At the r2SCAN+rVV10 with HSE06 band edges level, cubic LaH$_2$(110) on cubic AlP(110) (remark: this method failed a lab check: a barrier's change between two metals on one substrate) shows an electron barrier of 0.0984 eV and a hole barrier of 2.17 eV.
At the r2SCAN+rVV10 with HSE06 band edges level, hcp Er(10$\bar{1}$1) on zinc-blende BN(110) (remark: this method failed a lab check: a barrier's change between two metals on one substrate; 4f levels left out) shows an electron barrier of 2.67 eV and a hole barrier of 3.12 eV.